Calculated properties

r2SCAN on r2SCAN+rVV10 geometries gives an unsupported 8-cation-layer (011) slab cleaved from ferroelectric o-Hf<sub>0.5</sub>Zr<sub>0.5</sub>O<sub>2</sub> (Pca21) (c-axis polarization, alternating hafnium and zirconium planes, uptake of 2 H<sub>2</sub>O per face, negative face gaining 1 H⁺ from the positive face, both per 37 Å² cell) (remark: not checked against measurements; the bare film is only metastable) a H<sub>2</sub>O adsorption energy per cell relative to the bare film (negative = favorable) of -7.010 eV.

LDA on r2SCAN+rVV10 geometries gives an unsupported 6-cation-layer (001) slab cleaved from ferroelectric o-ZrO<sub>2</sub> (Pca21) (polar axis ∥ c, H<sub>2</sub>O adsorbed on both sides (1 per side per 27 Å² cell), the positive side losing 1 H⁺ per cell to the negative side) (remark: not checked against measurements; rough, as the bare film leaves this phase) a H<sub>2</sub>O adsorption energy per cell relative to the bare film (negative = favorable) of -3.604 eV.

PBEsol on r2SCAN+rVV10 geometries predicts that a free-standing (101) film of 5 cation layers cut from tetragonal (P42/nmc) HfO2 (indexed on a 3.6 × 3.6 × 5.2 Å cell, with 1 H2O taken up on each face per 45 Å² cell) (remark: the same calculation in r2SCAN+rVV10 missed its lab check; the bare film is only metastable) has an integral adsorption energy per H<sub>2</sub>O, starting from the uncovered film (negative for exothermic uptake) of -1.725 eV.